formula & case & functional & remark & ⁶⁹Ga isotropic hyperfine coupling constant [MHz] & smallest-magnitude principal value of the ⁶⁹Ga hyperfine tensor [MHz] & gallium-69 principal hyperfine parameter A of intermediate magnitude [MHz] & largest-magnitude ⁶⁹Ga A-tensor principal component [MHz] \\
\hline
amorphous Ga2O3 & Ga atom (neighbours O at 1.87, 1.88, 1.93, 1.94 and 2.11 Å; nearest metal Ga at 2.85 Å; 3.89 Å from the defect) at an O vacancy holding one H (charge 0; as H on metal; the missing O was bonded to 3 Ga; nearest metals Ga at 1.6 Å, Ga at 1.8 Å, Ga at 2.3 Å, Ga at 3.3 Å and Ga at 3.7 Å) & HSE06 on r2SCAN geometries & not checked against measurements; a learned potential made the glass; this method's Ga and In couplings were 30 to 70% too small in two measured radicals; the isotropic part lacks core polarization; this form is never the stable one in HSE06 & 47.7 & 45.9 & 46.1 & 51.1 \\
amorphous In-Ga-Zn oxide (In:Ga:Zn = 1:4:1) & Ga atom (neighbours O at 1.86, 1.87, 1.90, 2.00 and 2.00 Å; nearest metal Zn at 3.09 Å; 4.56 Å from the defect) at an O vacancy holding one H (charge 0; as H on metal; the missing O was bonded to 2 Ga; nearest metals Ga at 1.7 Å, Ga at 2.1 Å, Ga at 2.7 Å, Zn at 2.8 Å and Zn at 3.1 Å) & LAK on r2SCAN geometries & not checked against measurements; a learned potential made the glass; it may ionize in a larger cell; the isotropic part lacks core polarization; this form is never the stable one in HSE06 & 40.6 & 39.1 & 39.5 & 43.1 \\
amorphous Ga-Zn oxide (Ga:Zn = 1:2) & Ga atom (neighbours O at 1.80, 1.83, 1.88 and 1.93 Å; nearest metal Zn at 2.85 Å; 6.35 Å from the defect) at an O vacancy holding one H (charge 0; as H on metal; the missing O was bonded to 1 Ga and 3 Zn; nearest metals Ga at 1.7 Å, Zn at 2.0 Å, Zn at 2.8 Å, Zn at 3.1 Å and Ga at 3.5 Å) & HSE06 on r2SCAN geometries & not checked against measurements; a learned potential made the glass; the structure isn't a minimum in HSE06; it may ionize in a larger cell; this method's Ga and In couplings were 30 to 70% too small in two measured radicals; the isotropic part lacks core polarization; this form is never the stable one in HSE06 & 69.9 & 68.5 & 70.0 & 71.3 \\
a-GaZnO (Ga:Zn = 5:1) & Ga atom (neighbours O at 1.80, 1.83, 1.88 and 1.89 Å; nearest metal Ga at 3.07 Å; 4.41 Å from the defect) at an O vacancy with one H 2.3 Å away (charge 0; as H on metal; the missing O was bonded to 3 Ga; the metals nearest to the vacant site are Ga at 1.6 Å, Ga at 1.7 Å, Ga at 1.9 Å, Zn at 3.2 Å and Ga at 3.3 Å) & r²SCAN & not checked against measurements; a learned potential made the glass; this method's Ga and In couplings were 30 to 70% too small in two measured radicals; the isotropic part lacks core polarization; this form is never the stable one in HSE06 & 213 & 205 & 205 & 229 \\
reduced-density amorphous InGaZnO4 (ρ = 4.75 g cm⁻³) & Ga atom (neighbours O at 1.79, 1.82, 1.83 and 1.85 Å; nearest metal Ga at 2.91 Å; 4.41 Å from the defect) at an O vacancy holding one H (charge 0; as H on metal; the missing O was bonded to 2 In and 1 Ga; nearest metals Ga at 1.8 Å, In at 2.3 Å, Zn at 2.9 Å, In at 3.0 Å and Ga at 3.1 Å) & LAK on r2SCAN geometries & not checked against measurements; a learned potential made the glass; the isotropic part lacks core polarization; this form is never the stable one in HSE06 & 61.7 & 57.7 & 58.0 & 69.6 \\
amorphous In-Ga-Zn-O (In:Ga:Zn = 2:3:1) & Ga atom (neighbours O at 1.82, 1.87 and 1.89 Å; nearest metal Zn at 2.79 Å; 2.0 Å from the defect) with the most spin in its sphere at an O vacancy (charge +1; the missing O was bonded to 1 In and 2 Ga; nearest metals In at 1.4 Å, Ga at 2.0 Å, Ga at 2.4 Å, In at 3.3 Å and Zn at 3.5 Å) & r²SCAN & not checked against measurements; a learned potential made the glass; this method's Ga and In couplings were 30 to 70% too small in two measured radicals; the isotropic part lacks core polarization; this form is never the stable one in HSE06 & 1337 & 1275 & 1276 & 1459 \\